Computed values

Task: estimate the r²SCAN result for the O_Cl defect in RbRuCl6 (#166) (1 out of 24).
Answer: substitutional energy 0.96 eV

Task: estimate the r²SCAN+rVV10 result for Hf substituting for Zr in K2Li2ZrTe4 (C2) (1 in 4) (remark: doubtful: it includes the strain energy of another functional's geometry).
Answer: substitutional energy 0.18 eV

Task: estimate the SevenNet-l3i5+D3(BJ) (machine-learned potential) result for the Sn_P defect (site 1 of 2) in calcium monophosphide (CaP) (#189) (1 out of 18).
Answer: substitutional energy 1.59 eV

Q: What does GGA-PBEsol give for S substituting for Se (site 1 of 3) in Cd5HgSe3Te3 (P3m1) (1 in 9)?
A: The substitutional energy is 0.00 eV.

Task: estimate the GGA-PBEsol result for the Ni_Pt defect in Nb2Mn3Pt (#194) (1 out of 6).
Answer: substitutional energy 0.71 eV

Task: estimate the r²SCAN result for the Sb_Pt defect in B20 PtAl (1 out of 16).
Answer: substitutional energy 4.64 eV

Q: What does LDA give for the Ir_Nb defect in fergusonite lanthanum niobate (#15) (1 out of 4) (remark: doubtful: it includes the strain energy of another functional's geometry)?
A: The substitutional energy is 8.22 eV.

Task: estimate the PET-OMat-S (machine-learned potential) result for the Bi_Te defect in Cu3VSe2Te2 (#35) (1 out of 8).
Answer: substitutional energy 1.53 eV

Q: What does PET-OMat-S (machine-learned potential) give for the Ga_Sc defect (next to 2 As, 3 Sb and 1 Te) in Sc4Sb2AsTe (#10) (1 out of 16)?
A: The substitutional energy is 2.56 eV.

Task: estimate the HSE result for the Te_I defect (site 2 of 2) in a sheet of Bi2SSeI2 (1 out of 12).
Answer: substitutional energy 1.70 eV

Q: What does GGA-PBEsol give for the In_Sn defect in SnGeSi4 (#164) (1 out of 6)?
A: The substitutional energy is 0.20 eV.

Q: What does GGA-PBEsol give for the Mo_Ta defect (site 2 of 7) in Ta15Nb (#65) (1 out of 45)?
A: The substitutional energy is -0.34 eV.

Q: What does r²SCAN give for the Sb_Cd defect in Mg2CdZn2O5 (#119) (1 out of 5) (remark: doubtful)?
A: The substitutional energy is 2.05 eV.

Q: What does HSE give for the W_V defect (5-fold site) in Ti2V3C4 (#12) (1 out of 9)?
A: The substitutional energy is 1.14 eV.

Task: estimate the HSE result for the Ti_Ta defect in copper(II) tantalate (CuTa2O6) (#44) (1 out of 8).
Answer: substitutional energy 2.15 eV

Q: What does AM05 give for the P_Se defect (5-fold site) in SrLuCuSe3 (#63) (1 out of 18) (remark: doubtful: it includes the strain energy of another functional's geometry)?
A: The substitutional energy is 2.11 eV.

Q: What does r²SCAN+SOC give for the Tl_Ga defect in SrIn6Ga2 (#123) (1 out of 8) (remark: doubtful: it includes the strain energy of another functional's geometry)?
A: The substitutional energy is 0.34 eV.

Q: What does LDA give for the Zn_Au defect (site 4 of 5) in MgAu14Cu (#123) (1 out of 28) (remark: doubtful: it includes the strain energy of another functional's geometry)?
A: The substitutional energy is -0.34 eV.

Task: estimate the r²SCAN result for the Re_Nb defect in AlB2-type niobium diboride (1 out of 8).
Answer: substitutional energy 2.99 eV

Q: What does MACE-MPA-0 (machine-learned potential) give for Pt substituting for Pd in PdCu2Sn2 (P-6m2) (1 in 6)?
A: The substitutional energy is -0.01 eV.

Task: estimate the LDA result for the Pb_Sn defect in Ti2ZnSn (#123) (1 out of 8) (remark: doubtful: it includes the strain energy of another functional's geometry).
Answer: substitutional energy 0.90 eV

Q: What does r²SCAN give for Sb substituting for P (next to 3 Al and 1 In) in InAl5N3P3 (P3m1) (1 in 12)?
A: The substitutional energy is 2.41 eV.

Task: estimate the r²SCAN result for the Pb_Ge defect in Ag2GeSeTe2 (#8) (1 out of 6).
Answer: substitutional energy 0.04 eV

Task: estimate the GGA-PBEsol result for the Ga_Zn defect in CaAu2AgZn2 (#164) (1 out of 12).
Answer: substitutional energy -0.32 eV